Simulation summary

## Sr3WO6 in P21/c
DD-RSH-CAM with spin-orbit coupling results
theoretical difference between the lowest direct and fundamental band gaps (E_dir − Eg) in DD-RSH-CAM: 0.21 eV

## Be₂B₂O₅ in Pbcn, No. 60
DFT (r2SCAN) results
equilibrium crystal shape (ECS) elongation: 1.48
flatness of the equilibrium crystal habit: 1.5
surface area fraction of the dominant form on the equilibrium crystal shape: 29 %
area-weighted mean surface energy from the Wulff construction: 0.70 J/m^2
nanoparticle formation energy (size 5 nm): -2.622 eV per atom
equilibrium crystal shape (ECS) sphericity Ψ: 0.85

## BaLaYSnOS in P4/nmm
r2SCAN+rVV10 results
average volume per atom: 27 Å^3/atom

## Sc₅Hf₂Ta₃Os₁₀(105) slab in I4/mmm, No. 139
DFT (PBEsol) results
surface energy γ: 3.1 J/m^2

## LiBeVO4 in R3
DFT (r2SCAN) results
average volume per atom: 11 Å^3/atom

## Hg₂TlI in I4/mmm, No. 139
r2SCAN+rVV10 results
formation energy: -0.3 eV per atom

## Na₂Pb₂TeSe₂ in R3̄m, No. 166
HSE06 with spin-orbit coupling results
theoretical energy band gap: 1.1 eV

## CeIr₃Sn₂ in P6mm, No. 183
DFT (r2SCAN) results
max. atomic moment: 0.84 Bohr magnetons
magnetisation μ0M: 0.00 T
magnitude of the spin polarization at the Fermi level: 0.00 %
energetic preference for ferromagnetism over the lowest-lying alternative ordering: -10 meV per magnetic atom

## MnFe₃Co₄ in R3̄m, No. 166
DFT (r2SCAN) results
max. atomic moment: 3.34 Bohr magnetons
magnetisation μ0M: 2.40 T
magnitude of the spin polarization at the Fermi level: 69 %
energetic preference for ferromagnetism over the lowest-lying alternative ordering: 173 meV per magnetic atom

## LiScU₂O₄Cl₈ in C2, No. 5
hybrid DFT (HSE06) results
theoretical energy band gap: 3.7 eV

## Ta₃NbC₃P₂ in P2/m, No. 10
DFT (r2SCAN) results
average volume per atom: 13 Å^3/atom

## Zr₂₆Ni₂₇Sn₂₇ in F4̄3m, No. 216
DFT (r2SCAN) results
remark: the magnetic order is undecided
max. atomic moment: 0.25 Bohr magnetons
magnetisation μ0M: 0.00 T
magnitude of the spin polarization at the Fermi level: 0.00 %
energetic preference for ferromagnetism over the lowest-lying alternative ordering: -3 meV per magnetic atom